Computed values

With PET-MAD-S 1.6 (machine-learned potential), we obtain for Cs<sub>2</sub>Li<sub>2</sub>TiTe<sub>4</sub> (P2) an atomic volume of 36.8 A^3/atom. Calculations on a neutral Br vacancy (V<sub>Br</sub>) in Ca<sub>2</sub>H<sub>3</sub>Br (P-3m1) (calculated in a cell of 54 atoms) with PBEsol yield a total spin moment m<sub>s</sub> of the cell of 1 μ_B and a largest atomic spin magnetic moment of 0.018 μ_B. Calculations on ordered Hf<sub>0.5</sub>Ti<sub>0.5</sub>NiSi (Cm) with HSE06 yield a calculated VBM–CBM gap of 0.95 eV. Calculations on La<sub>2</sub>NiAu<sub>2</sub> (C2/m) with PBEsol yield an electronic DOS in a window of about ±0.2 eV centered on the Fermi energy of 0.575 states/eV per atom. With PBEsol, we obtain for a neutral Sc vacancy (V<sub>Sc</sub>) (next to 3 As, 2 Ge and 10 Sc) in Sc<sub>10</sub>Ge<sub>3</sub>As<sub>3</sub> (P-62m) (32-atom simulation cell, with respect to the elemental phases) an energy of formation of 2.68 eV. Calculations on ordered ScSbSe<sub>0.75</sub>S<sub>0.25</sub> (I4mm) with r2SCAN yield a ScSbS–ScSbSe mixing energy (P4/nmm endmembers as reference) of 4.982 meV per atom. Calculations on the (001) surface of VNbO4 (C2/m) (18.7 Å film) with HSE06 yield an average nearest-neighbor distance of 1.886 angstrom, a geometric slab thickness excluding atomic radii of 17.32 angstrom and a minimum interatomic distance of 1.778 angstrom. Calculations on In substituting for Si in ScPd5Si (P4/mmm) (1 in 4) with PBEsol yield a ΔE<sub>sub</sub> of 2.33 eV.